V2AlC (vanadium aluminum carbide) (P6_3/mmc), interstitial Co atom; RPBE on r²SCAN geometries (remark: not checked against measurements); solution energy (against bulk Co): 2.04 eV
Cu-Al compound CuAl2 (I4/mcm), Pt substituting for Al; RPBE on r²SCAN geometries (remark: not checked against measurements); solution energy (against bulk Pt and bulk Al): -0.73 eV
an extra Co atom in porous organosilicate glass (SiCOH) with two methyl groups to three Si, charge +1, Fermi level at mid-gap, mean over cells' lowest sites; r²SCAN+rVV10 on r²SCAN geometries (remark: not checked against measurements; the glass is a bond-switching model); solution energy (against bulk Co): 2.83 eV; solution energy (against a free Co atom): -2.06 eV
amorphous C96H54 (a-C:H, [H] = 36 at.%), one Ar atom, min.-energy site, 1 cell, d(center–nearest atom) = 2.35 Å in pristine glass, min. contact d(Ar···H) = 2.44 Å; r²SCAN+rVV10 (remark: not checked against measurements; the glass is a bond-switching model); solution energy (from the free gas, negative if bound): 0.24 eV; zero-point correction to the solution energy: 0.02 eV
Ni-Al compound NiAl (Pm-3m), Hf substituting for Ni, chemical-potential range limited by precipitation of the pure elements or by vacancies forming spontaneously, without other compounds as competing phases; r²SCAN (remark: not checked against measurements); solution energy (Ni-rich, Hf from bulk Hf): 2.92 eV; solution energy (Al-rich, Hf from bulk Hf): 1.87 eV
Mo2C (molybdenum carbide) (Pbcn), Ru substituting for C; RPBE on r²SCAN geometries (remark: not checked against measurements); solution energy (against bulk Ru and diamond): 5.01 eV
amorphous ZrO2 network, one N2 molecule, min.-energy site, 1 cell, d(center–nearest atom) = 2.19 Å in pristine glass, min. contact d(N···O) = 2.28 Å; r²SCAN on r²SCAN+rVV10 geometries (remark: not checked against measurements; a learned potential made the glass; for the intact gas, which may also react with the glass); solution energy (from the free gas, negative if bound): 1.56 eV
interstitial Sb in amorphous Al2O3, in the 0 charge state, mean over the most stable site of each cell; PBEsol on r²SCAN geometries (remark: not checked against measurements; a learned potential made the glass); solution energy (against bulk Sb): 3.17 eV; solution energy (against a free Sb atom): 0.07 eV
Co-Al compound CoAl (Pm-3m), one B atom captured by the Al monovacancy, B coordinated by 8 Co and 6 Al, vacancy formation energy included, B from B2H6 releasing H2, removed Al referenced to elemental Al; PBEsol on rescaled r²SCAN geometries (remark: not checked against measurements; run without spin, though r2SCAN would give the crystal moments); solution energy (without zero-point energy): 1.97 eV; solution energy (with zero-point energy from r2SCAN): 1.57 eV
amorphous HfSiO4 network, one N2 molecule, min.-energy site, 1 cell, d(center–nearest atom) = 3.1 Å in pristine glass, min. contact d(N···Hf) = 2.71 Å; r²SCAN on r²SCAN+rVV10 geometries (remark: not checked against measurements; a learned potential made the glass; bonds of the glass change); solution energy (from the free gas, negative if bound): -0.19 eV
TiN (titanium nitride) (Fm-3m), interstitial S atom, lowest-energy site, S kicks out N and occupies its site, S coordinated by 6 Ti and 6 N, host N displaced off-lattice, S referenced to gas-phase S2; RPBE on rescaled r²SCAN geometries (remark: not checked against measurements; the small cell strains the interstitial, raising its energy); solution energy (without zero-point energy): 6.50 eV; solution energy (with zero-point energy from r2SCAN): 6.56 eV
TiC (titanium carbide) (Fm-3m), Pt substituting for C; RPBE on r²SCAN geometries (remark: not checked against measurements); solution energy (against bulk Pt and diamond): 4.49 eV
an extra Ru atom in amorphous ZrO2, charge +3, Fermi level at mid-gap, mean over cells' lowest sites; HSE06 on r²SCAN geometries (remark: not checked against measurements; a learned potential made the glass); solution energy (against a free Ru atom): -4.49 eV
Ti-Al compound TiAl (P4/mmm), one S atom captured by the Al monovacancy, S coordinated by 8 Ti and 4 Al, vacancy formation energy included, S from H2S releasing H2, removed Al referenced to elemental Al; r²SCAN (remark: not checked against measurements; run without spin, though r2SCAN would give the crystal moments); solution energy (without zero-point energy): 0.48 eV; solution energy (with zero-point energy): 0.37 eV
hydrogenated amorphous silicon nitride (SiN:H) with 20% H (modelled as Si44N62H26), one Ar atom, at one cell's lowest site, centred 2.19 Å from the nearest atom of the undisturbed glass, closest contact Ar to H 2.46 Å; PBE0-D3(BJ) on r²SCAN+rVV10 geometries (remark: not checked against measurements; the glass is a bond-switching model); solution energy (from the free gas, negative if bound): 0.22 eV
an extra Ca atom in organosilicate glass (SiCOH) with one methyl group to each Si, charge +1, Fermi level at mid-gap, mean over cells' lowest sites; HSE06 on r²SCAN geometries (remark: not checked against measurements; the glass is a bond-switching model); solution energy (against a free Ca atom): -1.67 eV